Computed values

PET-MAD-S 1.6 (machine-learned potential) run on SnZn2Sb2 (I4cm), (100) surface, 4.2 Å film finished: E_surf = 0.43 J m-2
PBEsol+D3(BJ) run on Sn₂S₃, two-dimensional structure finished: electron affinity (EA) = 4.54 eV
r²SCAN run on CaZn2GaAl, (100) film, about 10 Å thick ({100} on the underlying tetragonal axes), with Sn for the outermost Al finished: density of states within about 0.2 eV of the Fermi energy = 0.363 states/eV per atom
r2SCAN+SOC run on Pt₂Si (I4/mmm), Sb at the Pt position (SbPt), substituted fraction x = 1/16 finished: substitution energy = 3.77 eV